Computed values

Calculations on InGaAlTe₄ [P-4, no. 81] (ordered, space group P-4, 67% unlike pairs) with HSEsol yield a theoretical band gap of 0.00 eV.